Simulation summary

We ran harmonic transition-state theory on optB88-vdW//rev-vdW-DF2 on the cleavage of adsorbed RuO(chd) into surface-bound RuO and chd fragments on Ru(10-15) (chd: 1,3-cyclohexadiene) (remark: the same calculation in rev-vdW-DF2 missed its lab check on barriers) and found that its log10 of the forward rate constant in s⁻¹ (200 °C) is 8.3, its log10 of the forward rate constant in s⁻¹ (300 °C) is 9.1, its log10 of the forward rate constant in s⁻¹ (400 °C) is 9.7 and its log10 of the backward rate constant in s⁻¹ (300 °C, per site at unit coverages) is 4.3.